Calculated properties

Formula; Space group; Case; Method; Remark; Valence band maximum below the vacuum level [eV]; measured
Ag2O6SbTa; R-3, No. 148; (01-18) slab; DFT-r2SCAN; -; 6.46; -
GaSe; P42/ncm, No. 138; (100) slab; r2SCAN+rVV10; -; 5.37; GaSe (phase not stated): ionisation energy = 5.4 eV
BaCs2Se5Ti; P212121, No. 19; (101) slab; r2SCAN+rVV10; -; 2.87; -
Ba2Sb2Zn; Ibam, No. 72; (010) slab; DFT-r2SCAN; -; 2.94; -
BeHg3Se4; I-42m, No. 121; (001) slab; r2SCAN+rVV10; -; 5.53; -
antiperovskite Ca3SnO; Pm-3m; (110) surface; DFT-r2SCAN; -; 1.87; -
As2Au2NaY; Pnnm, No. 58; (031) slab; r2SCAN+rVV10; -; 4.28; -
B12BeN2; R-3m, No. 166; (10-14) slab; DFT-r2SCAN; -; 5.51; -
Al6Ba3La6O35Re4Sr6; C2/m, No. 12; (20-1) slab; DFT-r2SCAN; -; 4.26; -
AsLaS; Pnma, No. 62; (100) slab; r2SCAN+rVV10; -; 5.29; -
perovskite CrNdO3; -; (121) slab; r2SCAN+U; 4f levels left out; 5.40; -
BeHgSe2; I-42d, No. 122; (102) slab; r2SCAN+rVV10; -; 5.94; -
Fe2TiO5; Cmcm; (011) surface; DFT-r2SCAN; -; 5.91; -
Mo5O8Sr; P21/c, No. 14; (011) slab; DFT-r2SCAN; -; 3.26; -
Cs2S3Ti; Cmcm, No. 63; (111) slab; r2SCAN+rVV10; -; 4.59; -
Cs2Te; I-42d, No. 122; (100) slab; r2SCAN+rVV10; -; 2.95; Cs2Te (Pnma): ionisation energy = 3.5 eV (photoemission threshold)
AgBiF6Tl; Cmmm, No. 65; (021) slab; DFT-r2SCAN; -; 6.32; -
AuNbN2; R-3m; (01-12) surface; DFT-r2SCAN; -; 5.14; -
ordered CaTe0.25Se0.75; R-3m, No. 166; (01-18) slab; r2SCAN+rVV10; -; 4.55; -
C2Ca2O6; C2/m, No. 12; (111) slab; DFT-r2SCAN; -; 5.79; -
LaN2OTa; Ima2, No. 46; (100) slab; r2SCAN+rVV10; -; 3.34; -
BaHgRbSb; P4/nmm, No. 129; (101) slab; DFT-r2SCAN; -; 2.94; -
As2Se3; P21/m, No. 11; (100) slab; r2SCAN+D4; -; 5.27; -
O7Y2Zr2; P-1, No. 2; (-112) slab; DFT-r2SCAN; -; 6.45; -
BeLiN8Sc5V2; P2/m, No. 10; (001) slab; DFT-r2SCAN; -; 2.35; -
F7Mn2Mo; C2, No. 5; (100) slab; DFT-r2SCAN; -; 5.73; -
monoclinic GaSe2Tl; C2/c, No. 15; (001) slab; r2SCAN+rVV10; -; 5.62; -
Cl6Cs4Mn; P4/mnc, No. 128; (100) slab; r2SCAN+U+rVV10; -; 5.56; -
H5In2O10Tl3; Pnma, No. 62; (010) slab; r2SCAN+rVV10; -; 7.14; -
GeInTe; R-3m, No. 166; (0001) slab; r2SCAN+rVV10; -; 5.35; -
AsGaHgPo; P3m1, No. 156; (11-20) slab; DFT-r2SCAN; -; 4.53; -
cubic K2SiH6; Fm-3m; (111) surface; DFT-r2SCAN; -; 4.02; -